Formula, Case, Theory, Remark, Result
H-covered Si(111) with one adatom bound to each topmost Si, "etch step (*Si)3SiH + CF3(g) → (*Si)3Si• + CHF3(g) (CF3• taking H), simulation box with 1.15 nm² in-plane area", HSE06-D3(BJ)//r²SCAN+rVV10 with a ωB97M-V cluster correction, not checked against measurements, "adsorption energy before reaction (negative if bound) -0.15 eV; reaction energy (from the separated reactants to the separated products) -1.27 eV; reaction energy (from the separated reactants to the adsorbed products, before desorption) -1.40 eV; desorption energy of the gaseous product 0.13 eV"
α-cristobalite SiO2(101) with 4.9 single Si-OH groups per nm², "reaction Al-O-H* + Hf(NMe2)4 → Al-O-Hf(NMe2)3* + HNMe2 (next cycle's ligand exchange; following O-H* + AlMe3 → O-AlMe2* + CH4 and then O-AlMe2* + H2O → O-AlMe(OH)* + CH4 and then O-AlMe(OH)* + H2O → O-Al(OH)2* + CH4; the grafted Al is bonded to one O and one OH of the surface), slab model with a 1.63 nm² lateral cell", HSE06-D3(BJ)//r²SCAN+rVV10, not checked against measurements, "adsorption energy before reaction (negative if bound) -2.13 eV; reaction energy (from the separated reactants to the separated products, at the best site found) -1.81 eV"